TASK predicts that interstitial O near the Al2O3/GaN(0001) interface (5.9 Å into the GaN from interface 1, the Ga face, (0001), of GaN against Al2O3, bonded to 4 Ga at charge +2, bonded to 3 Ga + 1 N at charge 0) (remark: one site in one model; includes a wider rearrangement of the stack; the defect moves or rebonds away from this site; the same calculation in HSE06 missed its lab check) has a spacing of the (q/q−1) and (q+1/q) charge transition levels, U_eff = ε(q/q−1) − ε(q+1/q), at q = +1 of -0.10 eV.
PBEsol on r2SCAN geometries gives an In atom occupying a B lattice site (In_B) in ZrB2 (P6/mmm) (remark: not checked against measurements; may not be converged with the cell's size) an In impurity formation energy, referenced to bulk In and bulk B of 6.60 eV.
RPBE-D3(0) on r2SCAN+rVV10 geometries gives a single He atom on a freestanding 1H-MoTe2 monolayer with one Te vacancy in the top surface (at the transition state for passing through) a net spin magnetic moment μ_s of 0.00 μB, a maximum magnitude of an atomic moment opposed to the main moment, PAW-sphere integrated of 0.68 μB and a largest local magnetic moment (magnitude, within the PAW sphere) of 0.69 μB.
r2SCAN on r2SCAN+rVV10 geometries gives a C atom (in C4H10O2Sb; bonded to 2 H, O and C; one of 2 alike) of the adsorbed product of the step O-H* + Sb(OEt)3 → O-Sb(OEt)2* + EtOH on hydroxylated α-Al2O3(0001), with 15.3 bridging OH per nm² (coverage 0.73 per nm²) (remark: the product may have lower forms; less sure, as electrons probably drifted into a level that the hole pulls down) an atoms-in-molecules (AIM) charge on C with the core vacancy present and its charge counted of -0.56 e and a Bader electron gain ΔN of the adsorbate in response to core ionization (overestimates the transferred charge) of 0.13.
r2SCAN+rVV10 gives the band of the Si-O stretch of OH bonded to Si (mixed with the motion of the slab's own bonds; 4 modes per cell) at the reacting site before the step Mg-O-H* + HfCl4 → Mg-O-HfCl3* + HCl (earlier: MgCp2 binds at O-H and loses Cp as CpH, then H2O replaces the grafted group's Cp with OH, releasing CpH) on SiO2(101) (α-cristobalite, 4.9 single silanols/nm²) (1.6 nm² cell) (remark: other bonds also changed, which the equation doesn't show) a bond length averaged over the stretching bonds of 1.637 Å, a longitudinal interatomic force constant (Cartesian IFC) of the bond of 25.2 eV/Å² and a portion of the band attributable to the stated motion of 77 %.
DFT-r2SCAN predicts that a N atom occupying an O lattice site (N_O) in zircon (ZrSiO4) (net spin 1 μB at charge 0 and 0 μB at charge -1) (remark: such values missed their lab check) has an emission bandwidth at 0 K for electron capture by a center of charge 0 of 0.59 eV.
DFT-r2SCAN gives wurtzite GaN co-doped with Mg (16.7% of cation sites) and Hf (16.7% of cation sites) ((0001) film at 0% biaxial strain, one quasi-random Ga32Mg8Hf8N48 cell, single domain) (remark: not checked against measurements) a piezoelectric tensor component e33 of 1.55 C m⁻², a piezoelectric tensor component e31 of -0.48 C m⁻², a piezoelectric tensor component e15 of -0.25 C m⁻² and an effective e31 of a clamped film of -1.14 C m⁻².
r2SCAN molecular dynamics predicts that the recoil ejection of Al(NH2) from the surface of AlN(0001) surface with NH2 on 75 % of the outermost Al atoms and NH3 on the remaining 25 % (kick along the outward normal to the group Al(NH2) as a whole, which has 3 Al-N bonds to the surface and whose Al lies 2.42 Å below the highest atom, 1.00 nm² cell at 0 K, one trajectory after a recoil of 13.92 eV, the departing fragment being the kicked atoms with any ligands that hung on them, less any that have broken away) (remark: may be off, as the trajectory didn't conserve energy well) has an out-of-plane kinetic energy of the departing fragment at 6.83 fs of 12.35 eV, an out-of-plane kinetic energy of the departing fragment at 13.69 fs of 9.27 eV, an out-of-plane kinetic energy of the departing fragment at 22.43 fs of 5.78 eV, an out-of-plane kinetic energy of the departing fragment at 34.38 fs of 2.78 eV, an out-of-plane kinetic energy of the departing fragment at 50.88 fs of 1.51 eV and an out-of-plane kinetic energy of the departing fragment at 73.38 fs of 0.86 eV.
DD-PBE0 on r2SCAN geometries predicts that Y_i in amorphous AlN (charge +1, mean over cells) (remark: not checked against measurements; a learned potential made the glass; a lower path may be missing) has a migration energy barrier to a distance of 10 Å, referenced to the lowest site of 4.37 eV.
rev-vdW-DF2 gives the reaction Cu(acac)2(g) + 4 Al(CH3)3(g) → CuAl2(s) + 2 Al(acac)(CH3)2(g) + 8 CH3(g) (acac: acetylacetonate) (remark: this method missed its lab check, putting depositions too far uphill) a reaction energy from total electronic energies of 8.63 eV, a reaction free energy at 200 °C with each gas at 1 bar of 5.06 eV, a reaction free energy at 300 °C with each gas at 1 bar of 4.45 eV and a reaction free energy at 400 °C with each gas at 1 bar of 3.84 eV.
DD-PBE0 predicts that fluorine substituting for oxygen in amorphous indium zinc oxide with In:Zn = 1:3 (remark: a learned potential made the glass; not checked against measurements; the sites that gave a value needn't be typical) has a standard deviation over sites of the reaction energy for filling the O vacancy from ½F2 (charge 0 when empty, +1 when filled, Fermi level at the CBM) of 0.31 eV.
LAK with a full core hole on r2SCAN geometries gives an O atom (neighbours Zn at 1.92 Å (which has 4 O), Zn at 2.01 Å (4 O), In at 2.22 Å (5 O), In at 2.27 Å (6 O)) in a-In-Zn-O (cation ratio In:Zn = 1:1) (defect-free, quenched sample 7, 1 eV broadening, energy scale calibrated to ZnO's measured peak) (remark: not checked against measurements; a learned potential made the glass) an oxygen K-edge photoabsorption cross section at peak 1 of 3 of 0.83 Mb, an oxygen K-edge photoabsorption cross section at peak 2 of 3 of 0.96 Mb and an O K-edge XANES intensity at the top of peak 3 of 3 (as a cross section) of 0.52 Mb.
r2SCAN+rVV10 gives the removal of one surface atom as WI5(g) on initially bare W(110), after adsorbing 10.6 I per nm² (0.85 nm² cell) (remark: not checked against measurements; a rebuilt layer, which a real surface needn't reach; an upper bound) a removal energy at the easiest site found, with any ligands taken from the surface of 2.71 eV.
ωB97X-D3(BJ) gives gaseous Rh(N(CH3)2)Cl2 (remark: a ground state's spin is unsure) a permanent dipole moment of 4.47 D.
PBEsol on rescaled r2SCAN geometries predicts that diffusion of interstitial Ar in RhSi (Pnma) (at rest Ar takes a site of Si and pushes that atom out) (remark: not checked against measurements; the small cell strains the interstitial, raising its energy; the small cell strains the saddle, raising its energy; a lower path may have been missed) has a migration energy E_m along [010] excluding zero-point energy of 1.58 eV and a ZPE-corrected migration barrier in the [010] direction (ZPE from r2SCAN) of 1.57 eV.
rev-vdW-DF2 gives MoOF4 adsorbed on Si-precovered Mo(110) with 10.7 Si atoms per nm² (1.12 nm² cell) (remark: this method missed its lab check on clean surfaces) an adsorption energy E_ads (negative = bound) of -0.81 eV.
r2SCAN with half a core hole predicts that an O atom (neighbours Zn at 1.94 Å (which has 4 O), In at 2.16 Å (6 O), In at 2.33 Å (6 O), In at 2.34 Å (5 O)) in amorphous indium gallium zinc oxide with an atomic ratio of In:Ga:Zn = 3:1:2 (defect-free, quenched sample 7, 1 eV broadening, energy scale calibrated to ZnO's measured peak) (remark: not checked against measurements; a learned potential made the glass) has an oxygen K-edge photoabsorption cross section at peak 1 of 2 of 1.01 Mb and an oxygen K-edge photoabsorption cross section at peak 2 of 2 of 1.04 Mb.
r2SCAN-D4//ωB97X-D3(BJ) gives the gas-phase oxygen atom transfer reaction Ir(CH2CHCH2)(CO)2 + N2O → IrO(CH2CHCH2)(CO)2 + N2 (remark: the same calculation in ωB97M-V missed its lab check on transition metals' reaction enthalpies) a reaction enthalpy ΔH_r (298 K) of -49.6 kJ mol⁻¹.
collision-limit rate theory on ωB97M-V//ωB97X-D3(BJ) gives the gas-phase protolysis Cu(iPr-amd) + H2O2 → Cu(OOH) + HiPr-amd (HiPr-amd: N,N'-diisopropylacetamidine, iPr-amd: N,N'-diisopropylacetamidinate) (remark: this method missed its lab check on rates; no saddle was found, and the real rate may be far lower; the pair may be trapped as a complex) a log10 P_rxn per collision (upper limit, 100 °C, high-P limit) of -4.9, a log10 P_rxn per collision (upper limit, 200 °C, high-P limit) of -3.5, a log10 P_rxn per collision (upper limit, 300 °C, high-P limit) of -2.6 and a log10 P_rxn per collision (upper limit, 400 °C, high-P limit) of -2.0.
PBEsol ΔSCF on HSE06 geometries gives an O atom (bonded to 2 Hf at 1.98 Å with an angle of 169°; 1.0 Å from the defect's centre; 2.4 Å into the amorphous HfO2 from the interface) at an O vacancy (charge 0; 1.9 Å into the amorphous HfO2 from the interface) in a stack of amorphous HfO2 on amorphous InGaZnO4 (remark: atoms' shifts narrowly missed their lab check; one small model of the interface; includes a wider rearrangement of the stack; atoms move off their sites; the carrier is trapped on other atoms nearby) an E_B − ⟨E_B⟩ for O 1s (average taken inside the amorphous HfO2 without the defect) of -0.52 eV, an O 1s binding energy shift due to initial-state effects, relative to the line averaged over the interior of the amorphous HfO2 before the defect is introduced of -0.26 eV and a final-state shift ΔE_FS(O 1s) vs. the mean line inside a-HfO2 without the defect of -0.26 eV.
r2SCAN+rVV10//rev-vdW-DF2 predicts that the reaction Rh(C2H4)2(acac)* → Rh(CH3C(O)CHC(CH2)O)(C2H4)2* + H* on Rh(211) precovered with 7.3 CO per nm² (1.78 nm² cell, acac: acetylacetonate) (remark: the same calculation in rev-vdW-DF2 missed its lab check on clean surfaces' barriers; the slab's lower magnetic state isn't used) has an E_TS − E_IS, with the adsorbed reactant as initial state of 0.32 eV and an apparent activation energy relative to the gas-phase reactant of -1.78 eV.
DD-RSH-CAM predicts that a Fe atom occupying a Ge lattice site (Fe_Ge) in tetragonal GeO2 (remark: this method missed its lab check on levels) has a zero-phonon line (ZPL) for electron capture at q = 0 of 4.30 eV, a reorganisation energy λ for electron capture by a centre of charge 0 of 0.91 eV, an average phonon energy ⟨ħω⟩ for electron trapping at a defect of charge 0 of 85 meV, a lower bound to the Huang-Rhys S factor for electron capture at a centre in charge state 0 of 10.6, a classical barrier for nonradiative electron capture in the 0 charge state of 3.17 eV and a luminescence band maximum for radiative capture of an electron by the defect with charge 0 of 3.39 eV.
r2SCAN on r2SCAN+rVV10 geometries gives a surface O atom (bonded to H and Zr, and to Si of the adsorbate; 0.1 Å above the adsorbate-free surface's top heavy atom) beside intact adsorbed SiH2I2 on (-111)-oriented monoclinic ZrO2 after surface hydroxylation (4.5 × 10¹⁴ OH/cm² in bridging sites) (coverage 0.75 per nm²) (remark: at best metastable, as a reacted form is lower; a bond of the surface opens) a Bader atomic charge q(O) in the electronic ground state of -1.45 e and an atoms-in-molecules (AIM) charge on O with the core vacancy present and its charge counted of -0.91 e.
HSE06-D3(BJ)//r2SCAN+rVV10 predicts that the reaction Hf* + 4 F* + 2 Hhfac(g) → Hf vacancy + HfF2(hfac)2(g) + 2 HF(g) at a top Hf atom (originally bonded to 6 F) on (-111) HfF4 surface (1.78 nm² cell) (remark: r2SCAN+rVV10 missed its lab check on which materials etch) has an overall ΔE per removed atom of 2.35 eV.
ωB97M-V//ωB97X-D3(BJ) gives gaseous NbF4(OiPr) (name: tetrafluoro(isopropoxo)niobium) (remark: the ion is at best metastable) a cation relaxation energy (E_relaxed − E_neutral geometry) of -1.60 eV.
PBEsol ΔSCF on r2SCAN+rVV10 geometries gives a surface Zn atom (bonded to 3 O, and to F of the adsorbate; 1.0 Å below the adsorbate-free surface's top heavy atom; Zn-O 1.86 to 1.96 Å, Zn-adsorbate F 2.01 Å; one of 3 alike) beside the adsorbed product of the step WF5* → WF4* + F* (earlier: WF6 dissociates at its bond to F) on bare wurtzite ZnO(10-10) (coverage 0.75 per nm²) (remark: its lab check passed, but had no case like this; its calibration, in a metal, may not carry over; the product may have lower forms) a binding energy E_b of the zinc 2p3/2 level with respect to the vacuum level of the surface without adsorbates (calibrated to one measured line) of 1026.19 eV.
DFT-r2SCAN gives a C atom occupying a La lattice site (C_La) in hexagonal La2O3 (net spin 1 μB at charge -2 and 2 μB at charge -3, in a metastable form at charge -2) (remark: one charge is never the lowest (negative U); the same atoms are lower as another defect; the carrier changes its orbital on the way; such barriers missed their lab check, and real ones can be far lower) a classical barrier for electron capture at charge state -2 (configuration-coordinate diagram) of 0.10 eV and a Marcus barrier for conduction-band electron capture by the -2 charge state of 0.02 eV.
PW6B95-D3(BJ) on a saddle from the learned potential OrbMol-v2 gives the gas-phase ligand exchange Ir(acac)(CO)2 + Zn(C2H5)2 → Ir(C2H5)(CO)2 + Zn(C2H5)(acac) (acac: acetylacetonate) (remark: not checked against measurements; DFT didn't confirm this saddle) a saddle-point electronic energy on the singlet PES relative to the reactant asymptote of -18.6 kJ mol⁻¹.
DFT-r2SCAN predicts that an O vacancy near the interface of amorphous Y2O3 on amorphous SiO2 (2.7 Å into the amorphous Y2O3 from interface 1, at a site bonded to 4 Y, Fermi level at the VBM of amorphous Y2O3, against O2 molecules) (remark: one site in one model; not converged with the cell's size; not checked against measurements) has an E_form(q = -2) of 14.54 eV.
DFT-HSE06 gives a Re atom occupying a Ga lattice site (Re_Ga) in β-Ga2O3 (on the Ga site with 6 O neighbours at a mean 2.00 Å, net spin 1 μB at charge +3 and 2 μB at charge +2) (remark: the carrier changes its orbital on the way; such barriers missed their lab check, and real ones can be far lower) a Marcus barrier for conduction-band electron capture by the +3 charge state of 1.10 eV.
rev-vdW-DF2 predicts that the reaction AlH(CH3)2* → AlH(CH3)* + CH3* on Al-terminated Al3Ta(110) precovered with 17.2 Al per nm² (1.4 nm² cell) (remark: this method missed its lab check on clean surfaces' barriers; the surface itself rearranges; the barrier may be too high, as the path starts above the reactants' lowest state) has an activation energy of the reverse reaction from the separately adsorbed products of 0.19 eV.
RPBE + transition-state theory with r2SCAN vibrations gives Al6Re (Cmcm) (0.2 at.% excess Re) (remark: the same calculation in r2SCAN missed its lab check on diffusion in compounds; a lower path may exist) a local Arrhenius slope −k_B ∂ln D/∂(1/T) at 300 °C for net-transport, non-tracer D of Re along c of 2.82 eV, a lg D of Re parallel to c at 100 °C, mass-transport diffusivity rather than tracer diffusivity, D in cm² s⁻¹ of -39.7, a lg D of Re parallel to c at 300 °C, mass-transport diffusivity rather than tracer diffusivity, D in cm² s⁻¹ of -26.4 and a lg D of Re parallel to c at 400 °C, mass-transport diffusivity rather than tracer diffusivity, D in cm² s⁻¹ of -22.8.